DFT results

| crystal | space group | case | functional | remark | formation energy [eV] |
|---|---|---|---|---|---|
| Co8CrHf3 | No. 160 | neutral chromium-on-cobalt antisite (site 4 of 4), 36-site supercell, all Δμ = 0 relative to the elemental phases | MACE-MPA-0 (machine-learned potential) | - | 0.59 |
| CuSn2GaO4 | C2/m | neutral Cu vacancy, 32-atom cell, from the pure elements | MACE-MPA-0+D3(BJ) (machine-learned potential) | - | 0.26 |
| MnNi2Zn | Fm-3m | neutral Zn vacancy, 32-atom cell, from the pure elements | r2SCAN | - | 2.39 |
| Ga2In4P3Sb3 | No. 1 | neutral indium vacancy defect (site 1 of 4), 36-site supercell, all Δμ = 0 relative to the elemental phases | SOGGA | doubtful: it includes the strain energy of another functional's geometry | 2.26 |
| Ga2Ru2YB | No. 123 | neutral gallium vacancy defect, 24-site supercell, all Δμ = 0 relative to the elemental phases | OFR2 | doubtful: it includes the strain energy of another functional's geometry | 2.51 |
| AlPtO4 | No. 109 | neutral platinum vacancy defect, 24-site supercell, all Δμ = 0 relative to the elemental phases | LDA | doubtful: it includes the strain energy of another functional's geometry | 8.52 |
| Bi2Mg2NaK | No. 99 | neutral magnesium-on-sodium antisite, 24-site supercell, all Δμ = 0 relative to the elemental phases | AM05 | doubtful: it includes the strain energy of another functional's geometry | 1.16 |
| Mg2SeTe | No. 160 | neutral native selenium interstitial, 52-site supercell, all Δμ = 0 relative to the elemental phases | r2SCAN | - | 0.93 |